First-principles data

fluorinated (0001)-oriented alpha-phase Al2O3, fluorine areal density 15.3×10¹⁴ cm⁻², reaction Al(CH3)2* + F* → Al vacancy + AlF(CH3)2(g) at a top Al atom (originally bonded to 3 O and 3 F), surface unit cell of 1.37 nm² by ωB97M-V//r²SCAN+rVV10 (remark: not checked against measurements) -> desorption energy (E_des) of the etch product 2.25 eV